- SrIrZn4 (Cmcm): the learned potential PET-MAD, at its own relaxed structure and not DFT's MLFF-relaxed volume 18.62 Å^3/atom, formation energy from geometry optimization with a machine learning interatomic potential alone -0.287 eV/atom, ΔE_hull from MLFF-only structural relaxation 11 meV per atom
- Na6Mn5Te8 (C2): a learned potential, which relaxed it where DFT didn't MLFF-relaxed volume 30.88 Å^3/atom, formation energy from geometry optimization with a machine learning interatomic potential alone -0.794 eV/atom, ΔE_hull from MLFF-only structural relaxation 51 meV per atom
- Eu2S3O12 (R32): a learned potential, which relaxed it where DFT didn't MLFF-relaxed volume 17.81 Å^3/atom, formation energy from geometry optimization with a machine learning interatomic potential alone -2.255 eV/atom, ΔE_hull from MLFF-only structural relaxation 52 meV per atom
- Ti4Nb4N (P4_2/mnm): the learned potential PET-MAD, at its own relaxed structure and not DFT's MLFF-relaxed volume 16.03 Å^3/atom, formation energy from geometry optimization with a machine learning interatomic potential alone -0.432 eV/atom, ΔE_hull from MLFF-only structural relaxation 60 meV per atom
- NiZr3S4Cl2 (P31m): the learned potential PET-OMATPES, at its own relaxed structure and not DFT's MLFF-relaxed volume 20.44 Å^3/atom, formation energy from geometry optimization with a machine learning interatomic potential alone -1.663 eV/atom, ΔE_hull from MLFF-only structural relaxation 61 meV per atom
- CaHfNi2Sb2 (R3m): the learned potential PET-OMATPES, at its own relaxed structure and not DFT's MLFF-relaxed volume 20.29 Å^3/atom, formation energy from geometry optimization with a machine learning interatomic potential alone -0.758 eV/atom, ΔE_hull from MLFF-only structural relaxation 4 meV per atom
- Ba3GdN3 (P6_3/m): the learned potential PET-OMATPES, at its own relaxed structure and not DFT's MLFF-relaxed volume 26.10 Å^3/atom, formation energy from geometry optimization with a machine learning interatomic potential alone -0.702 eV/atom, ΔE_hull from MLFF-only structural relaxation 288 meV per atom
- MnPtBe (I4mm): a learned potential, which relaxed it where DFT didn't MLFF-relaxed volume 12.60 Å^3/atom, formation energy from geometry optimization with a machine learning interatomic potential alone -0.424 eV/atom, ΔE_hull from MLFF-only structural relaxation 112 meV per atom
- ZrNbF6 (Fm-3m): the learned potential PET-MAD, at its own relaxed structure and not DFT's MLFF-relaxed volume 18.06 Å^3/atom, formation energy from geometry optimization with a machine learning interatomic potential alone -3.208 eV/atom, ΔE_hull from MLFF-only structural relaxation 385 meV per atom
- CsHf3Sb5 (P6/mmm): the learned potential PET-MAD, at its own relaxed structure and not DFT's MLFF-relaxed volume 33.30 Å^3/atom, formation energy from geometry optimization with a machine learning interatomic potential alone -0.378 eV/atom, ΔE_hull from MLFF-only structural relaxation 192 meV per atom
- LiMgRu2P2 (P4mm): the learned potential PET-MAD, at its own relaxed structure and not DFT's MLFF-relaxed volume 15.46 Å^3/atom, formation energy from geometry optimization with a machine learning interatomic potential alone -0.735 eV/atom, ΔE_hull from MLFF-only structural relaxation -12 meV per atom
- YO2H2I (P4mm): a learned potential, which relaxed it where DFT didn't MLFF-relaxed volume 16.75 Å^3/atom, formation energy from geometry optimization with a machine learning interatomic potential alone -1.974 eV/atom, ΔE_hull from MLFF-only structural relaxation 143 meV per atom
- Cs2Cu3Se4 (C2/m): the learned potential PET-MAD, at its own relaxed structure and not DFT's MLFF-relaxed volume 26.69 Å^3/atom, formation energy from geometry optimization with a machine learning interatomic potential alone -0.634 eV/atom, ΔE_hull from MLFF-only structural relaxation 57 meV per atom
- Li3Sc6Pd5Si4 (P-62m): the learned potential PET-MAD, at its own relaxed structure and not DFT's MLFF-relaxed volume 16.77 Å^3/atom, formation energy from geometry optimization with a machine learning interatomic potential alone -0.747 eV/atom, ΔE_hull from MLFF-only structural relaxation 85 meV per atom
- Na3Mn2O5 (P-1): a learned potential, which relaxed it where DFT didn't MLFF-relaxed volume 10.62 Å^3/atom, formation energy from geometry optimization with a machine learning interatomic potential alone -1.954 eV/atom, ΔE_hull from MLFF-only structural relaxation 32 meV per atom
- Cs2NiO4 (P-3m1): a learned potential, which relaxed it where DFT didn't MLFF-relaxed volume 21.05 Å^3/atom, formation energy from geometry optimization with a machine learning interatomic potential alone -0.880 eV/atom, ΔE_hull from MLFF-only structural relaxation 296 meV per atom